Mg6ZnO7 (space group C2/m), Va_{Mg}^{0} center (site 3 of 3), supercell size: 42 atoms | DFT (PBEsol) | total spin magnetic moment of the cell: 2 μ_B | largest atomic spin magnetic moment: 0.236 μ_B